Simulation summary

According to LDA, the point defect Pb_{Rh} in ScZnRhO₄ (Imma) (site fraction 1/4) (remark: doubtful: it includes the strain energy of another functional's geometry) has an energy of substitution of 0.82 eV.
According to r2SCAN, the neutral point defect N_{Li} (next to 4 Li, 4 N and 2 V) in alpha-Li₇VN₄ (supercell of 48 atoms) has a theoretical largest energy gap near the Fermi level of 1.413 eV and a theoretical E_LUMO − E_HOMO of 0.742 eV.
At the r2SCAN level, the point defect Al_{As} in PtPd₅As (P4/mmm) (site fraction 1/4) shows a unit-cell parameter a of 3.953 angstrom, a lattice parameter c of 6.984 angstrom, an avg. dopant–NN distance (8 neighbors) of 2.477 angstrom and a volume change per atom of -0.353 %.
At the SCAN+rVV10 level, the point defect B_{O} in Ti₆CO₂ (P3̄1m) (site fraction 1/6) (remark: doubtful: it includes the strain energy of another functional's geometry) shows an energy of substitution of 5.21 eV.